Calculated properties

Sr3Ag4In4 in Immm, #71 was studied in DFT (r2SCAN), where its intraband plasma frequency equals 3.73 eV, its vF,rms equals 6.04 ×10⁵ m/s, its bulk resistivity × electron mean free path equals 23.3 ×10⁻¹⁶ Ω m², its minimum unscreened plasma frequency equals 3.28 eV, its largest principal value of ωp equals 3.98 eV and its figure of merit ρλ along the optimal transport axis equals 20.6 ×10⁻¹⁶ Ω m².

ScPd2Si2 in I4/mmm, #139 was studied in DFT (r2SCAN), where its worst-axis ρ0λ equals 14.3 ×10⁻¹⁶ Ω m².